- bixbyite indium oxide [Ia-3], mercury atom occupying an indium lattice site, charge 0, spin 1/2, on the In site with 6 O at a mean 2.19 Å, about C2 symmetry, nucleus: In with 6 O at 2.13 to 2.23 Å, 2.21 Å from the atom with the most spin, mean of 2 alike: r2SCAN on HSE06 geometries (remark: the isotropic part lacks core polarization) ¹¹⁵In isotropic hyperfine constant -36.9 MHz, axial component of the ¹¹⁵In hyperfine tensor, (A∥ − a_iso)/2 1.07 MHz